Computed values

Q: What does GGA-PBEsol give for Li2GeSe3 (Imm2)?
A: The lowest q = 0 optical phonon frequency ν_opt (minus sign if imaginary) is 38.97 cm-1.